Computed values

compound; symmetry; case; method; remark; result
sublimation Zr2(C12H22N2Si2)2(NMe2)4(s) → Zr2(C12H22N2Si2)2(NMe2)4(g); -; molecular crystal, SG C2/c, 2 f.u./primitive cell; PBE0-D4//rev-vdW-DF2; the same calculation in rev-vdW-DF2 missed its lab check on differences between like compounds; "static sublimation energy (no vibrations) 171.0 kJ/mol; sublimation enthalpy at 298 K (estimated as the static energy minus 2RT) 166.1 kJ/mol; D4 dispersion part of the static sublimation energy 208.5 kJ/mol"
cuprite (copper(I) oxide); -; Cl-Cl pair (Cl(O)–Cl(O)), charge -2, atom: Cl with 6 Cu at 2.35 to 2.88 Å and 1 O at 2.86 Å, part of the defect; DFT (r2SCAN); -; Bader charge of Cl (ground state) -0.68 e
a-In–Ga–Zn–O with cation ratio In:Ga:Zn = 4:1:1; -; "O atom (bonded to 3 In and 1 Ga; 3.12 Å from the defect) at an O vacancy holding one H (charge +1; as H on metal; the missing O was bonded to 3 In; nearest metals In at 2.1 Å, In at 2.3 Å, In at 2.5 Å, In at 3.1 Å and In at 3.2 Å)"; HSE06 on r2SCAN geometries; "such values missed their lab check; a learned potential made the glass; the sign means little, as η is near 1"; quadrupole coupling C_Q of ¹⁷O -2.00 MHz
hydroxylated monoclinic HfO2(001), with 7.6 bridging OH per nm²; -; "O atom (bonded to O and Hf of the surface; accepting an H bond from O) of adsorbed atomic O, coverage 0.95 per nm²"; r2SCAN ΔSCF on r2SCAN+rVV10 geometries; "its lab check passed, but had no case like this; less sure, as electrons probably drifted into a level that the hole pulls down"; "core-level O 1s binding energy (from the vacuum level of the adsorbate-free surface, calibrated to one measured line) 536.73 eV; core-level O 1s binding-energy shift (relative to the substrate's own line) 1.43 eV; final-state (screening) part of the O 1s shift (relative to the substrate's own line) 0.44 eV"
hexagonal VSi2 (vanadium disilicide); No. 180; C40-type structure, tensile axis [2-1-10], uniaxial stress state; DFT (r2SCAN); "this method missed its lab check; run without spin, though a magnetic state lies lower at the highest stress"; "ideal tensile strength (first peak of the true stress) 31.2 GPa; ratio of the ideal strength to the Young's modulus 0.082"
amorphous In-Ga-Zn oxide (In:Ga:Zn = 2:1:1); -; "O atom (bonded to 3 In and 1 Ga; 3.38 Å from the defect) at an O vacancy holding one H (charge -1; as H on metal; the missing O was bonded to 1 In, 1 Ga and 1 Zn; nearest metals Zn at 1.5 Å, Ga at 1.8 Å, In at 2.0 Å, Ga at 2.7 Å and Zn at 3.5 Å)"; DFT (r2SCAN); "such values missed their lab check; a learned potential made the glass; the structure isn't a minimum in HSE06; it may ionize in a larger cell; metals trap two of the electrons, and in HSE06 such forms are almost never as stable as charge +1"; "quadrupole coupling C_Q of ¹⁷O -2.38 MHz; field-gradient asymmetry η 0.43"
amorphous In-Ga-Zn oxide (In:Ga:Zn = 2:3:1); -; "O vacancy with one H 2.3 Å away (charge 0; as H on metal; the missing O was bonded to 2 Ga and 1 Zn; the metals nearest to the vacant site are Ga at 1.6 Å, Zn at 2.6 Å, Ga at 2.9 Å, Zn at 3.4 Å and Ga at 3.4 Å)"; LAK on r2SCAN geometries; "not checked against measurements; a learned potential made the glass; this form is never the stable one in HSE06"; "standard deviation of the whole ESR pattern from In, Ga and H hyperfine splittings 143.3 mT; standard deviation of the whole ESR pattern from In, Ga and H hyperfine splittings (without the nucleus that adds most) 26.4 mT; participation ratio of the spin (as a share of a cell of about 170 atoms) 0.021"
single silver adatom at an A-type step, with its square microfacet, on Zr(0001); -; -; transition-state theory on RPBE with PBEsol's prefactor; "the same calculation in r2SCAN+rVV10 missed its lab check on barriers; the program warned about an electronic state; the slab's magnetism may be an artefact"; "rate per path of hopping along the step's foot (25 °C) 1.5e+08 s⁻¹; rate per path of hopping along the step's foot (100 °C) 1.1e+09 s⁻¹; rate per path of hopping along the step's foot (250 °C) 9.3e+09 s⁻¹; rate per path of hopping along the step's foot (400 °C) 3.1e+10 s⁻¹"